First-principles data

Formula, Symmetry, Case, Method, Remark, Result, observed
LiNiGa2, "Fm-3m, cubic", -, DFT (LDA), -, density of states N(E) averaged over approximately EF ± 0.2 eV 0.248 states/eV per atom; average band velocity magnitude at EF 9.514 10⁵ m/s, -
Sr2CuCl4I2, "I4/mmm, tetragonal", at 3 GPa, DFT-r2SCAN, -, density of states N(E) averaged over approximately EF ± 0.2 eV 0.240 states/eV per atom, -
TlSe, P63/mmc, -0.5% biaxial strain in the (0001) plane, DFT-r2SCAN, -, density of states N(E) averaged over approximately EF ± 0.2 eV 0.497 states/eV per atom; average band velocity magnitude at EF 5.750 10⁵ m/s; strain energy per atom 0.151 meV atom⁻¹; mean biaxial stress (tension positive) -0.291 GPa, -
TaWSe3Te, "P3m1, trigonal", -, DFT (LDA), -, density of states N(E) averaged over approximately EF ± 0.2 eV 0.599 states/eV per atom, -
PdNi3, "P4/mmm, tetragonal", -, revPBE, -, density of states N(E) averaged over approximately EF ± 0.2 eV 1.739 states/eV per atom; spin polarization near EF -79.46 %; largest single-site spin moment (m_max) 0.758 μB, -
PtNi3GeSi3, "Pm, monoclinic", "uniaxial [001] strain of +3%, laterally clamped", DFT-PBE, -, density of states N(E) averaged over approximately EF ± 0.2 eV 0.370 states/eV per atom; strain energy per atom 7.591 meV atom⁻¹; σ_uniaxial (tensile > 0) 5.712 GPa, -
TaS2, -, "sheet, +1% biaxial strain in its plane", DFT (LDA), -, density of states N(E) averaged over approximately EF ± 0.2 eV 0.784 states/eV per atom, -
β-tin silicon, -, -, SCC-DFTB (tight binding), -, density of states N(E) averaged over approximately EF ± 0.2 eV 0.403 states/eV per atom; average band velocity magnitude at EF 10.90 10⁵ m/s; Hill-averaged shear modulus GH 82.29 GPa; Young's modulus (Voigt–Reuss–Hill average) 208.0 GPa; relative total energy (Cmcm phase taken as zero) 278.9 meV atom⁻¹; Poisson's ratio νH in the Hill approximation 0.264, "Si (Fd-3m): shear modulus 66.2 GPa; Si (diamond, Fd-3m): Poisson's ratio 0.27 (single crystal, 300 K); Si (phase not stated): Young's modulus 160 GPa (polycrystal, microscale structure)"
SbTaSe4, -, 2D sheet, DFT-PBE, -, density of states N(E) averaged over approximately EF ± 0.2 eV 0.177 states/eV per atom, -
BeCd2, "Amm2, orthorhombic", -, TPSS, -, density of states N(E) averaged over approximately EF ± 0.2 eV 0.262 states/eV per atom, -
hcp Mg, P63/mmc, -2% biaxial strain in the (0001) plane, PW91, -, density of states N(E) averaged over approximately EF ± 0.2 eV 0.414 states/eV per atom; average band velocity magnitude at EF 9.878 10⁵ m/s; mean biaxial stress (tension positive) -1.604 GPa, -
GaBAsSb, "Pmm2, orthorhombic", -, rSCAN, doubtful, density of states N(E) averaged over approximately EF ± 0.2 eV 0.035 states/eV per atom, -
TaNbCN, "P3m1, trigonal", "(10-10) in-plane biaxial strain of -3.6%, no out-of-plane cell relaxation", revPBE, -, density of states N(E) averaged over approximately EF ± 0.2 eV 0.603 states/eV per atom; average band velocity magnitude at EF 3.954 10⁵ m/s; strain energy per atom 59.85 meV atom⁻¹; mean biaxial stress (tension positive) -20.53 GPa, -
AuIn2, "I4/mmm, tetragonal", with the lattice vectors of CuIn2, DFT-PBE, -, density of states N(E) averaged over approximately EF ± 0.2 eV 0.381 states/eV per atom; average band velocity magnitude at EF 12.04 10⁵ m/s, -
Hf2Mo2CN, "Cmmm, orthorhombic", (010)-plane biaxial strain: +3%, DFT-PBE, -, density of states N(E) averaged over approximately EF ± 0.2 eV 0.658 states/eV per atom, -
NbWTe4, -, sheet, DFT-PBEsol, -, density of states N(E) averaged over approximately EF ± 0.2 eV 0.677 states/eV per atom, -
PbPt3S4, Pmmm, -, DFT (LDA), -, density of states N(E) averaged over approximately EF ± 0.2 eV 0.410 states/eV per atom, -
Sr2NbTiO6, "P4/mmm, tetragonal", -, LAK, -, density of states N(E) averaged over approximately EF ± 0.2 eV 0.188 states/eV per atom, -
TaRe2S5Se, -, "sheet, +2.4% uniaxial strain in its plane, at right angles to a shortest lattice vector", DFT-PBEsol, "doubtful: the average over energy may be far from the value at the Fermi level itself, and can even change the other way", density of states N(E) averaged over approximately EF ± 0.2 eV 0.380 states/eV per atom, -
NiAs-type iron selenide, -, -, DFT-r2SCAN, -, density of states N(E) averaged over approximately EF ± 0.2 eV 1.138 states/eV per atom; spin polarization near EF -44.98 %; largest single-site spin moment (m_max) 2.886 μB, -
Ca2ZnGe3H2, Pm, -, DFT-PBE, -, density of states N(E) averaged over approximately EF ± 0.2 eV 0.032 states/eV per atom, -
Ta2TiVC4, "C2/m, monoclinic", uniaxial [010] strain of +1.2%, DFT-PBE, -, density of states N(E) averaged over approximately EF ± 0.2 eV 0.430 states/eV per atom; strain energy per atom 2.309 meV atom⁻¹; σ_uniaxial (tensile > 0) 5.827 GPa, -
V2Co3Cu3, "C2/m, monoclinic", uniaxial [001] strain of -4.5%, DFT-PBE, -, density of states N(E) averaged over approximately EF ± 0.2 eV 0.663 states/eV per atom; strain energy per atom 9.286 meV atom⁻¹; σ_uniaxial (tensile > 0) -5.314 GPa, -
Mn2NCl, "P3m1, trigonal", -, DFT-PBE, -, density of states N(E) averaged over approximately EF ± 0.2 eV 0.802 states/eV per atom; average band velocity magnitude at EF 1.857 10⁵ m/s; spin polarization near EF 63.90 %; largest single-site spin moment (m_max) 2.529 μB, -